Calculated properties

An O atom (bonded to 1 In and 3 Zn; 2.85 Å from the defect) at an O vacancy (charge 0; the missing O was bonded to 1 In, 1 Ga and 2 Zn; nearest metals Zn at 1.6 Å, Zn at 1.6 Å, In at 2.0 Å, Ga at 2.3 Å and Zn at 3.3 Å) in amorphous indium gallium zinc oxide with an atomic ratio of In:Ga:Zn = 2:1:3 was studied in LAK on r2SCAN geometries (remark: such values missed their lab check; a learned potential made the glass), where its quadrupole coupling C_Q of ¹⁷O equals 1.60 MHz.
An O atom (bonded to 1 In, 1 Ga and 2 Zn; 2.87 Å from the defect) at interstitial H (charge -1; as a hydroxyl; nearest metals In at 2.5 Å, Zn at 2.6 Å, In at 2.7 Å, In at 2.7 Å and Zn at 2.8 Å) in amorphous indium gallium zinc oxide with an atomic ratio of In:Ga:Zn = 1:2:1 was studied in LAK on r2SCAN geometries (remark: such values missed their lab check; a learned potential made the glass; it may ionize in a larger cell; metals trap two of the electrons, and in HSE06 such forms are almost never as stable as charge +1; includes a lasting rearrangement of the glass), where its quadrupole coupling C_Q of ¹⁷O equals 3.48 MHz.
Within HSE06 on r2SCAN geometries, an O atom (bonded to 1 In and 2 Ga at 1.87 to 2.17 Å) in amorphous InGaO_x (In/Ga = 2/1) (defect-free, quenched sample 4) (remark: such values missed their lab check; a learned potential made the glass) is found to have a quadrupole coupling C_Q of ¹⁷O of 5.25 MHz.
Within LAK on r2SCAN geometries, an O atom (bonded to 3 Ga; 3.56 Å from the defect) at an O vacancy (charge +2; the missing O was bonded to 2 Ga and 1 Zn; nearest metals Zn at 1.9 Å, Ga at 1.9 Å, Ga at 3.0 Å, Zn at 3.3 Å and Ga at 3.5 Å) in amorphous Ga-Zn oxide (Ga:Zn = 2:1) (remark: such values missed their lab check; a learned potential made the glass) is found to have a quadrupole coupling C_Q of ¹⁷O of 5.20 MHz.
An O atom (bonded to 4 In; 3.32 Å from the defect) at interstitial H (charge -1; as a hydroxyl; nearest metals In at 2.6 Å, In at 2.6 Å, In at 2.7 Å, Ga at 3.1 Å and In at 3.1 Å) in amorphous indium gallium zinc oxide with an atomic ratio of In:Ga:Zn = 4:1:1 was studied in HSE06 on r2SCAN geometries (remark: such values missed their lab check; a learned potential made the glass; metals trap two of the electrons, and in HSE06 such forms are almost never as stable as charge +1; includes a lasting rearrangement of the glass), where its quadrupole coupling C_Q of ¹⁷O equals -2.09 MHz.
Within LAK on r2SCAN geometries, an O atom (bonded to 3 In and 1 Zn; 3.55 Å from the defect) at an O vacancy (charge +2; the missing O was bonded to 4 In; nearest metals In at 2.2 Å, In at 2.4 Å, In at 2.5 Å, In at 2.8 Å and Zn at 3.3 Å) in amorphous In-Ga-Zn oxide (In:Ga:Zn = 3:1:1) (remark: such values missed their lab check; a learned potential made the glass; includes a lasting rearrangement of the glass) is found to have a quadrupole coupling C_Q of ¹⁷O of 3.07 MHz.
An O atom (bonded to 2 In and 1 Zn; 3.84 Å from the defect) at interstitial H (charge +1; as a hydroxyl; nearest metals In at 2.6 Å, In at 2.7 Å, In at 3.0 Å, In at 3.1 Å and In at 3.1 Å) in amorphous In-Zn oxide (In:Zn = 2:1) was studied in HSE06 on r2SCAN geometries (remark: such values missed their lab check; a learned potential made the glass; includes a lasting rearrangement of the glass), where its quadrupole coupling C_Q of ¹⁷O equals -2.73 MHz.
An O atom (bonded to 2 Ga and 2 Zn; to 1 Ga and 2 Zn without the defect; 2.94 Å from the defect) at interstitial H (charge -1; as a hydroxyl; nearest metals Ga at 2.4 Å, Ga at 2.5 Å, Zn at 2.8 Å, Ga at 2.8 Å and Zn at 3.3 Å) in amorphous GaZnO_x (Ga/Zn = 1/2) was studied in HSE06 on r2SCAN geometries (remark: such values missed their lab check; a learned potential made the glass; it may ionize in a larger cell; metals trap two of the electrons, and in HSE06 such forms are almost never as stable as charge +1; includes a lasting rearrangement of the glass; the sign means little, as η is near 1), where its quadrupole coupling C_Q of ¹⁷O equals -3.67 MHz.
An O atom (bonded to 1 In and 2 Ga at 1.86 to 2.09 Å) in amorphous InGaO_x (In/Ga = 1/5) (defect-free, quenched sample 4) was studied in r2SCAN meta-GGA (remark: such values missed their lab check; a learned potential made the glass), where its quadrupole coupling C_Q of ¹⁷O equals 5.14 MHz and its field-gradient asymmetry η equals 0.08.
Within LAK on r2SCAN geometries, an O atom (bonded to 2 Ga and 1 Zn; 3.14 Å from the defect) at an O vacancy (charge 0; the missing O was bonded to 3 Ga; nearest metals Ga at 1.6 Å, Ga at 1.6 Å, Ga at 2.9 Å, Zn at 3.7 Å and Ga at 3.7 Å) in amorphous GaZnO_x (Ga/Zn = 5/1) (remark: such values missed their lab check; a learned potential made the glass) is found to have a quadrupole coupling C_Q of ¹⁷O of 5.44 MHz.
An O atom (bonded to 3 In and 1 Zn; 2.57 Å from the defect) at interstitial H (charge -1; as H on metal; nearest metals In at 1.9 Å, In at 2.0 Å, Zn at 2.5 Å, In at 3.0 Å and In at 3.6 Å) in amorphous indium gallium zinc oxide with an atomic ratio of In:Ga:Zn = 10:1:1 was studied in r2SCAN meta-GGA (remark: such values missed their lab check; a learned potential made the glass; usually not the lowest form at this charge), where its quadrupole coupling C_Q of ¹⁷O equals -3.45 MHz and its field-gradient asymmetry η equals 0.89.
An O atom (bonded to 1 In and 3 Zn; 3.22 Å from the defect) at interstitial H (charge -1; as a hydroxyl; nearest metals Zn at 2.2 Å, Zn at 2.4 Å, Zn at 2.5 Å, Zn at 2.5 Å and Zn at 2.6 Å) in amorphous InZnO_x (In/Zn = 1/3) was studied in LAK on r2SCAN geometries (remark: such values missed their lab check; a learned potential made the glass; it may ionize in a larger cell; metals trap two of the electrons, and in HSE06 such forms are almost never as stable as charge +1), where its quadrupole coupling C_Q of ¹⁷O equals -1.55 MHz.
An O atom (bonded to 2 In, 1 Ga and 1 Zn at 1.81 to 2.47 Å) in amorphous indium gallium zinc oxide with an atomic ratio of In:Ga:Zn = 3:2:1 (defect-free, quenched sample 5) was studied in r2SCAN meta-GGA (remark: such values missed their lab check; a learned potential made the glass), where its quadrupole coupling C_Q of ¹⁷O equals 3.29 MHz and its field-gradient asymmetry η equals 0.64.
Within HSE06 on r2SCAN geometries, an O atom (bonded to 4 Zn at 1.97 to 1.98 Å) in amorphous InZnO_x (In/Zn = 1/2) (defect-free, quenched sample 5) (remark: such values missed their lab check; a learned potential made the glass) is found to have a quadrupole coupling C_Q of ¹⁷O of 1.57 MHz.
An O atom (bonded to 1 In and 2 Ga; 3.38 Å from the defect) at interstitial H (charge +1; as a hydroxyl; nearest metals In at 2.5 Å, In at 2.6 Å, In at 2.7 Å, Ga at 2.8 Å and Ga at 2.8 Å) in amorphous InGaO_x (In/Ga = 1/1) was studied in HSE06 on r2SCAN geometries (remark: such values missed their lab check; a learned potential made the glass; includes a lasting rearrangement of the glass), where its quadrupole coupling C_Q of ¹⁷O equals 7.07 MHz.
An O atom (bonded to 1 In and 2 Ga at 1.84 to 2.12 Å) (the lower in coupling of 2 such) in amorphous InGaO_x (In/Ga = 1/2) (defect-free, quenched sample 4) was studied in HSE06 on r2SCAN geometries (remark: such values missed their lab check; a learned potential made the glass), where its quadrupole coupling C_Q of ¹⁷O equals 4.93 MHz.
Within r2SCAN meta-GGA, an O atom (bonded to 1 Ga and 3 Zn; 3.45 Å from the defect) at interstitial H (charge -1; as a hydroxyl; nearest metals Ga at 2.2 Å, Ga at 2.5 Å, Zn at 2.6 Å, Zn at 2.6 Å and Zn at 2.9 Å) in amorphous GaZnO_x (Ga/Zn = 1/5) (remark: such values missed their lab check; a learned potential made the glass; it may ionize in a larger cell; metals trap two of the electrons, and in HSE06 such forms are almost never as stable as charge +1) is found to have a quadrupole coupling C_Q of ¹⁷O of -2.44 MHz and a field-gradient asymmetry η of 0.48.
Within r2SCAN meta-GGA, an O atom (bonded to 1 Ga and 2 Zn; 2.90 Å from the defect) at an O vacancy holding one H (charge -1; as H on metal; the missing O was bonded to 2 Ga and 1 Zn; nearest metals Ga at 1.2 Å, Ga at 1.7 Å, Zn at 2.7 Å, Ga at 3.5 Å and Zn at 3.6 Å) in amorphous GaZnO_x (Ga/Zn = 1/1) (remark: such values missed their lab check; a learned potential made the glass; metals trap two of the electrons) is found to have a quadrupole coupling C_Q of ¹⁷O of 4.71 MHz and a field-gradient asymmetry η of 0.38.
An O atom (bonded to 1 In and 2 Ga; 2.72 Å from the defect) at an O vacancy holding one H (charge -1; as H on metal; the missing O was bonded to 1 In, 1 Ga and 1 Zn; nearest metals Zn at 2.2 Å, Ga at 2.2 Å, In at 2.5 Å, Ga at 2.8 Å and Zn at 3.1 Å) in amorphous indium gallium zinc oxide with an atomic ratio of In:Ga:Zn = 1:4:1 was studied in LAK on r2SCAN geometries (remark: such values missed their lab check; a learned potential made the glass; it may ionize in a larger cell; metals trap two of the electrons, and in HSE06 such forms are almost never as stable as charge +1), where its quadrupole coupling C_Q of ¹⁷O equals 4.44 MHz.
Within LAK on r2SCAN geometries, an O atom (bonded to 1 Ga and 3 Zn; 2.54 Å from the defect) at an O vacancy holding one H (charge +1; as H on metal; the missing O was bonded to 2 In and 2 Zn; nearest metals Zn at 1.9 Å, In at 2.0 Å, Zn at 2.3 Å, In at 2.4 Å and Ga at 3.4 Å) in amorphous InGaZnO4 quenched at 3 K/ps (remark: such values missed their lab check; a learned potential made the glass) is found to have a quadrupole coupling C_Q of ¹⁷O of -2.84 MHz.
An O atom (bonded to 1 In and 3 Zn at 1.95 to 2.29 Å) in amorphous In-Zn oxide (In:Zn = 1:5) (defect-free, quenched sample 6) was studied in HSE06 on r2SCAN geometries (remark: such values missed their lab check; a learned potential made the glass), where its quadrupole coupling C_Q of ¹⁷O equals -2.99 MHz.
An O atom (bonded to 3 Ga; 3.38 Å from the defect) at an O vacancy holding one H (charge -1; as H on metal; the missing O was bonded to 3 Ga; nearest metals Ga at 1.6 Å, Ga at 1.9 Å, Ga at 2.1 Å, Ga at 3.2 Å and Ga at 3.4 Å) in amorphous Ga2O3 was studied in HSE06 on r2SCAN geometries (remark: such values missed their lab check; a learned potential made the glass; metals trap two of the electrons), where its quadrupole coupling C_Q of ¹⁷O equals 5.92 MHz.
An O atom (bonded to 2 In and 1 Ga; 2.40 Å from the defect) at interstitial H (charge +1; as a hydroxyl; nearest metals Ga at 2.4 Å, Ga at 2.5 Å, Zn at 2.8 Å, In at 3.4 Å and Zn at 3.5 Å) in amorphous indium gallium zinc oxide with an atomic ratio of In:Ga:Zn = 1:3:6 was studied in LAK on r2SCAN geometries (remark: such values missed their lab check; a learned potential made the glass), where its quadrupole coupling C_Q of ¹⁷O equals 2.02 MHz.
Within LAK on r2SCAN geometries, an O atom (bonded to 2 In and 2 Zn; 3.57 Å from the defect) at an O vacancy with one H 2.8 Å away (charge -1; as H on metal; the missing O was bonded to 2 In, 1 Ga and 1 Zn; the metals nearest to the vacant site are In at 1.5 Å, In at 2.1 Å, Zn at 2.2 Å, Ga at 2.2 Å and Ga at 3.4 Å) in amorphous indium gallium zinc oxide with an atomic ratio of In:Ga:Zn = 3:1:2 (remark: such values missed their lab check; a learned potential made the glass; metals trap two of the electrons, and in HSE06 such forms are almost never as stable as charge +1) is found to have a quadrupole coupling C_Q of ¹⁷O of -2.90 MHz.